Task: estimate the rigid-ion Morse (force field) result for ZrSiGeO6 (P2) (remark: doubtful: the cell and its end members may not have kept one structure).
Answer: energy relative to the composition-weighted average of ZrSi2O6 and ZrGe2O6 in their C222 forms 3.11 meV per atom